Calculations on a Cl atom (bonded to 3 Co of the surface) of reacted WOCl4 (split into Cl3OW (on Co) and Cl (on Co)) on bare Co(0001) (coverage 1.19 per nm²) with r2SCAN on r2SCAN+rVV10 geometries (remark: other products may be lower) yield a ground-state partial charge on Cl from Bader analysis of -0.53 e, a Bader charge of Cl with the core hole (hole charge included) of -0.03 e and an increase in the adsorbate's Bader electron population with the core hole (an overestimate of the charge transfer) of 0.61.
Calculations on a Cl atom (bonded to 2 Zn of the surface) of reacted AlMe2Cl (split into C2H6Al (on F, O and Zn) and Cl (on Zn)) on fluorinated wurtzite ZnO(10-10), with 11.9 F per nm² (coverage 0.75 per nm²) with r2SCAN on r2SCAN+rVV10 geometries (remark: the surface is metastable, as it has a lower form; other products may be lower) yield a ground-state partial charge on Cl from Bader analysis of -0.58 e, a Bader charge of Cl with the core hole (hole charge included) of 0.07 e and an increase in the adsorbate's Bader electron population with the core hole (an overestimate of the charge transfer) of 0.33.
Calculations on a Cl atom (bonded to Al, and to Al of the surface; Cl-Al 2.61 Å, Cl-surface Al 2.18 Å) of intact adsorbed AlCl3 on clean surface of Al2O3 in the amorphous phase (adsorption density 0.90 nm⁻²) with r2SCAN on r2SCAN+rVV10 geometries (remark: one small patch, and a learned potential made the glass; partly dissociated, with a bond stretched by over 18%; a bond of the surface opens) yield a ground-state partial charge on Cl from Bader analysis of -0.81 e, a Bader charge of Cl with the core hole (hole charge included) of 0.00 e and an increase in the adsorbate's Bader electron population with the core hole (an overestimate of the charge transfer) of 0.15.
With r2SCAN on r2SCAN+rVV10 geometries, we obtain for a Cl atom (bonded to 3 W of the surface; one of 4 alike) of reacted SnCl4 (split into Sn (on W) and 4 × Cl (on W)) on bare W(110) (coverage 0.88 per nm²) (remark: other products may be lower) a ground-state partial charge on Cl from Bader analysis of -0.64 e, a Bader charge of Cl with the core hole (hole charge included) of -0.12 e, an increase in the adsorbate's Bader electron population with the core hole (an overestimate of the charge transfer) of 0.52 and a peak-to-peak variation of the initial-state chlorine 2p3/2 shift among like atoms of 0.17 eV.
With r2SCAN on r2SCAN+rVV10 geometries, we obtain for a Cl atom (bonded to Ga of the surface) of reacted SiCl4 (split into Cl3Si (on Ga and N) and Cl (on Ga)) on bare GaN(10-10) (coverage 1.01 per nm²) (remark: other products may be lower) a ground-state partial charge on Cl from Bader analysis of -0.61 e, a Bader charge of Cl with the core hole (hole charge included) of 0.08 e and an increase in the adsorbate's Bader electron population with the core hole (an overestimate of the charge transfer) of 0.26.
Calculations on a Cl atom (bonded to Si; accepting 2 H bonds from O; one of 2 alike) of intact adsorbed SiCl4 on AlN(0001) with three OH and one H2O per four outermost Al atoms, one on each (adsorption density 1.00 nm⁻²) with r2SCAN on r2SCAN+rVV10 geometries (remark: the slab has an unscreened polarization field; the surface is metastable, as it has a lower form; partly dissociated, with a bond stretched by over 18%; a bond of the surface opens) yield a ground-state partial charge on Cl from Bader analysis of -0.70 e, a Bader charge of Cl with the core hole (hole charge included) of 0.02 e, an increase in the adsorbate's Bader electron population with the core hole (an overestimate of the charge transfer) of 0.17 and a peak-to-peak variation of the initial-state chlorine 2p3/2 shift among like atoms of 0.12 eV.
With r2SCAN on r2SCAN+rVV10 geometries, we obtain for a Cl atom (bonded to Al; Cl-Al 2.07 Å) of intact adsorbed AlCl3 on F/Si(100)-(2×1) (1 ML, one F per dimer atom) (adsorption density 0.85 nm⁻²) (remark: at best metastable, as a reacted form is lower) a ground-state partial charge on Cl from Bader analysis of -0.78 e, a Bader charge of Cl with the core hole (hole charge included) of 0.06 e and an increase in the adsorbate's Bader electron population with the core hole (an overestimate of the charge transfer) of 0.10.
With r2SCAN on r2SCAN+rVV10 geometries, we obtain for a Cl atom (bonded to 3 Pd of the surface) of the adsorbed product of the step WCl5 → WCl4* + Cl* on bare Pd(111) (coverage 0.95 per nm²) (remark: the product may have lower forms) a ground-state partial charge on Cl from Bader analysis of -0.39 e, a Bader charge of Cl with the core hole (hole charge included) of 0.01 e and an increase in the adsorbate's Bader electron population with the core hole (an overestimate of the charge transfer) of 0.68.
Calculations on a Cl atom (in Cl4W; bonded to W, and to Cu of the surface; one of 3 alike) of the adsorbed product of the step WCl5 → WCl4* + Cl* on clean (111) surface of copper (adsorption density 1.14 nm⁻²) with r2SCAN on r2SCAN+rVV10 geometries (remark: may be in another magnetic state; the product may have lower forms) yield a ground-state partial charge on Cl from Bader analysis of -0.54 e, a Bader charge of Cl with the core hole (hole charge included) of -0.02 e and an increase in the adsorbate's Bader electron population with the core hole (an overestimate of the charge transfer) of 0.79.